With HSE06 ΔSCF on r2SCAN+rVV10 geometries, we obtain for a surface Si atom (bonded to Si and 2 Ge, and to Cl of the adsorbate; 0.6 Å below the adsorbate-free surface's top heavy atom) beside intact adsorbed Si2Cl6 on (100)-oriented Si0.5Ge0.5 with a bare surface (tilted dimers, p(2×2) superstructure) (adsorbed at an areal density of 0.82/nm²) (remark: its lab check passed, but had no case like this; one random arrangement of the alloy; at best metastable, as a reacted form is lower) a BE(Si 2p3/2) relative to E_vac of the surface prior to adsorption (single-line experimental calibration) of 105.01 eV and a Si 2p3/2 core-level shift with respect to the substrate line of 0.78 eV.

Calculations on C-doped InAlP2 (P-4m2, 1.4×10²¹ cm⁻³, 12.5% of In sites substituted) (ordered (non-random) alloy, ordered array of neutral dopants, undoped-host r2SCAN cell, site point group Cs, SOC off) with TASK on r2SCAN geometries (remark: not checked against measurements; another form is close in energy, and other methods may prefer it) yield a separation above the conduction band edge of the valley at 0.21 of the way from Γ to Z, undoped host of 0.113 eV and a separation of the R conduction valley above the conduction band edge in the pristine host of 0.117 eV.

With harmonic transition-state theory on r2SCAN+rVV10//rev-vdW-DF2, we obtain for the reaction Al(hfac)(CH3)* → Al(hfac)* + CH3* on Al/Cu-terminated η2-CuAl(001) (axes b < c < a) (hfac: hexafluoroacetylacetonate) (remark: the same calculation in rev-vdW-DF2 missed its lab check on barriers) a decadic logarithm of the forward rate coefficient in s⁻¹ at 200 °C of -1.8, a decadic logarithm of the forward rate coefficient in s⁻¹ at 300 °C of 0.7, a decadic logarithm of the forward rate coefficient in s⁻¹ at 400 °C of 2.5 and a log10 of the reverse reaction rate per site in s⁻¹ at unit coverages and 300 °C of 7.7.

With DFT-HSE06, we obtain for Zr on Ga's site in zinc-blende GaAs (F-43m) (charge 0, spin 1/2, about D2 symmetry, nucleus: As with 3 Ga at 2.44 to 2.45 Å and 1 Zr at 2.61 Å, 2.61 Å from the atom with the most spin, mean of 4 alike) (remark: the isotropic part lacks core polarization; in a test radical the isotropic part was over 25% off the all-electron value) a ⁷⁵As hyperfine principal component A_1 (ordered by increasing magnitude) of -39.8 MHz, a ⁷⁵As A-tensor principal value (second largest in magnitude) of -44.5 MHz and a ⁷⁵As A-tensor principal value A_3 (ordered by increasing magnitude) of -49.8 MHz.

Calculations on the complex formed by hydrogen in an interstitial position and tantalum substituting for hafnium in ordered Hf0.5Zr0.5O2 (#7) (polar orthorhombic phase, Hf and Zr in alternate (001) planes, charge +1, spin 1/2, about C1 symmetry, nucleus: H with 1 O at 0.98 Å, 1 Zr at 2.42 Å and 1 Hf at 2.44 Å, part of the defect, 2.74 Å from the atom with the most spin) with DFT-HSE06 (remark: this charge is never the stable one) yield a ¹H principal hyperfine coupling constant (smallest in magnitude) of -2.26 MHz, an intermediate-magnitude principal value of the ¹H hyperfine tensor of -2.46 MHz and a largest-magnitude eigenvalue of A(¹H) of 12.0 MHz.

Calculations on an O atom (bonded to 2 Ti at 1.92 to 2.11 Å and 1 Hf at 2.07 Å; 2.9 Å from the defect's centre; 1.8 Å into the monoclinic HfO2(010) from the electrode's outer plane) at N on O's site (1.5 Å into the monoclinic HfO2(010) from the electrode's outer plane) in a stack of TiN(001)/m-HfO2(010)/TiN(001) stack with 7.5 extra O atoms per nm² with PBEsol ΔSCF on r2SCAN geometries (remark: atoms' shifts narrowly missed their lab check; one small model of the interface; includes a wider rearrangement of the stack; the shift's zero is unsure by a few tenths of an eV) yield an O 1s core-level shift relative to the mean binding energy 3 to 5.5 Å from the metal in defect-free monoclinic HfO2(010) of -1.11 eV, an initial-state O 1s binding-energy shift with respect to the mean peak position 3–5.5 Å from the metal in monoclinic HfO2(010) without the defect of -0.23 eV and a final-state (screening) component of the O 1s binding-energy shift with respect to the mean peak position 3–5.5 Å from the metal in monoclinic HfO2(010) without the defect of -0.88 eV.

With BEEF-vdW on rev-vdW-DF2 geometries, we obtain for an ordered monolayer of the thiol C6HF5S (R-SH → RS* + H*, R = pentafluorophenyl, H* on a surface anion) on bare monoclinic HfO2(-111) (3.44 molecules per nm², 3 per cell) (remark: not checked against measurements; protons moved, so the layer isn't quite the equation's product) a monolayer formation energy per molecule from the uncoated substrate and the vapor (negative values favorable) of -1.21 eV.

Calculations on the Si2H6 adsorbate on the Si termination of NbSi2(10-12) with an existing N(CH3)2 adlayer (3.9 N(CH3)2 nm⁻²) (in-plane cell area 1.53 nm²) with rev-vdW-DF2 (remark: this method missed its lab check on clean surfaces; the layer rearranges into a higher form than its reference, and a lower one may exist; an adsorbed state may be short-lived; it may split as it lands) yield a shift in adsorption energy vs. the clean surface (positive if weaker) of 0.65 eV.